Calculated properties

orthorhombic Ba3Ti2SnO9 (Cmmm, No. 65), -1% biaxial strain parallel to (001) by PBE (remark: doubtful) -> me* 1.53 mₑ